DFT-PBEsol gives TiTa<sub>4</sub> in R-3m (-3.6% (0001) biaxial strain, out-of-plane dimension fixed) (remark: without LO-TO splitting) a maximum zone-center phonon frequency (no LO-TO splitting) of 218 1/cm.